Simulation summary

DFT (PBEsol) run on Al5 Co1 Cu1 (Cm, No. 8) finished: elastic Debye temperature = 419.1 K
DFT (PBEsol) run on Al3 As5 B2 (Imm2, No. 44), ε_biax = +3% in the (100) plane finished: lowest optical phonon at the zone centre (negative if imaginary) = 74.98 cm⁻¹
DFT (PBEsol) run on Mo1 Ru1 Ti1 V1 (F-43m, No. 216) finished: density of states within about 0.2 eV of the Fermi level = 0.725 states/eV per atom, mean Fermi velocity = 4.319 10⁵ m/s, shear modulus (Hill average) = 99.12 GPa, Young's modulus (Hill average) = 260.9 GPa, elastic constant C11 = 422.4 GPa, elastic constant C12 = 143.1 GPa
r2SCAN meta-GGA run on Ca2 Cu3 (Immm, No. 71) finished: electron-phonon coupling constant λ = 0.285, electrons' mean free path at 300 K = 10.37 nm
HSE06 hybrid DFT run on Al1 N3 Sc2 (I4/mmm, No. 139), ε_biax = +2% in the (001) plane finished: volume = 10.8 Å³ per atom
r²SCAN+D3(BJ)-ATM run on Cu1 Ge1 N1 O1 (Pmc2_1, No. 26) finished: mean electronic relative permittivity = 5.178, long-wavelength refractive index (mean over directions) = 2.276
DFT (PBEsol) run on Te1 Y1 Zr1 (P4/nmm, No. 129), fixed ScZrTe cell finished: resistivity from phonons at 300 K (in the basal plane) = 16.24 μΩ cm, resistivity from phonons at 300 K (along c) = 66.39 μΩ cm, electron-phonon coupling constant λ = 0.307, electrons' mean free path at 300 K = 8.880 nm
r²SCAN+rVV10 run on ordered BiAsS0.5Te2.5 (R3m, No. 160), fixed Bi2Sb2STe5 cell (remark: without LO-TO splitting) finished: highest zone-center phonon = 208 cm⁻¹